Task: estimate the DFT-r2SCAN result for an interstitial Fe atom (Feᵢ) in alpha-Al₂O₃ (net magnetization 3 μB (q = +1), 2 μB (q = 0)).
Answer: mass-weighted atomic displacement between the relaxed +1 and 0 charge states 1.11 amu^½ Å and maximum atomic displacement between charge states +1 and 0 0.08 angstrom